Task: estimate the RPBE result for an ordered alloy with zirconium at a site fraction x = 1/16 on the molybdenum sublattice of molybdenum in Im-3m, cubic (neutral Mo15Zr supercell, space group Pm-3m).
Answer: average lattice constant a (per host unit cell) 3.196 Å

Task: estimate the r²SCAN result for an ordered alloy with osmium at a site fraction x = 1/16 on the copper sublattice of copper in Fm-3m, cubic (Cu15Os (charge state 0, space group Im-3m)).
Answer: average lattice constant a (per host unit cell) 3.597 Å

Task: estimate the GGA-PBEsol result for an ordered alloy with N on 1 of 8 As sites in GaAs in F-43m (neutral Ga8As7N cell of symmetry F-43m).
Answer: average lattice constant a (per host unit cell) 5.522 Å

Q: What does RPBE give for an ordered alloy with oxygen at a site fraction x = 1/8 on the nitrogen sublattice of aluminum nitride in P6_3mc, hexagonal (Al8N7O ordered on the wurtzite lattice, uncharged cell, space group Cm (No. 8)) (remark: may be of another magnetic state)?
A: The average lattice constant a (per host unit cell) is 3.152 Å and the average lattice parameter c referred to the host unit cell is 5.122 Å.

Task: estimate the RPBE result for an ordered alloy with platinum at a site fraction x = 1/16 on the tungsten sublattice of tungsten in Im-3m, cubic (neutral W15Pt supercell, space group Pm-3m).
Answer: average lattice constant a (per host unit cell) 3.196 Å

Task: estimate the r²SCAN result for an ordered alloy with cadmium at a site fraction x = 1/8 on the indium sublattice of indium phosphide in F-43m, cubic (neutral In7CdP8 supercell, space group F-43m).
Answer: average lattice constant a (per host unit cell) 5.900 Å